Calculated properties

Ca33Mn4GeO38 [R3] by r2SCANh (remark: the magnetic order is undecided) -> maximum atomic magnetic moment μ_max 4.35 Bohr magnetons, net magnetization 0.00 T, E(lowest non-FM order) − E(FM) 0.0 meV per magnetic atom
La3ZnGaS7 [P63, No. 173] by r2SCAN+rVV10 -> calculated bandgap 2.55 eV
CaMg2Mn2(CN2)5 [P-1, No. 2] by r2SCAN+rVV10 -> average volume per atom 11.5 A^3/atom
TiSi [I41/amd, No. 141] by r²SCAN -> average volume per atom 14.8 A^3/atom
Mg3GaN [Pm-3m, No. 221] by r2SCAN+rVV10 -> average volume per atom 15.3 A^3/atom
Mg3Sc6Hf2Te16 [P-3m1], start: r²SCAN by GW (G0W0@r2SCAN) -> calculated bandgap 1.54 eV
CsInH4 [Pnma, No. 62] by r²SCAN -> enthalpy of formation -0.15 eV atom⁻¹
Ca7Cd4Sb4Te5 [R-3m, No. 166] by r2SCAN+rVV10 -> magnetic moment per atom 0.00 Bohr magnetons per atom
BaLa2GeS2 [P-3m1, No. 164] by r2SCAN+rVV10 -> magnetic moment per atom 0.00 Bohr magnetons per atom
Ti3Sn2B4 [Immm, No. 71] by r²SCAN -> magnetic moment per atom 0.00 Bohr magnetons per atom
Cu3AuP4N8 [P-4], interstitial H by r2SCAN, against HSE06's band edges -> EC − ED 0.90 eV, acceptor ionization energy ΔEA from the valence band edge 2.12 eV, depth of the defect's deepest level from the nearer band edge 0.90 eV, E_f(H_i⁺) at the VBM referenced to H2(g) 0.35 eV
Be26PdS27 [F-43m] by r²SCAN (remark: the magnetic order is undecided) -> magnetic moment per atom 0.04 Bohr magnetons per atom
AgMg2ScTe4 [I-42m, No. 121] by r²SCAN -> mass per unit volume 4.35 g/cm³, ΔE vs. competing phases 82 meV atom⁻¹, cohesive energy Ec 3.34 eV atom⁻¹
LiRu2O4 [Pnma, No. 62] by r²SCAN (remark: the magnetic order is undecided) -> maximum atomic magnetic moment μ_max 0.43 Bohr magnetons, net magnetization 0.00 T, absolute DOS spin polarization at EF 0.00 %
Zn2SiO4 phase II, (110) slab by r²SCAN -> IP 7.93 eV
CaMn2(P2O7)2 [P1, No. 1] by r2SCAN+U -> calculated bandgap 1.39 eV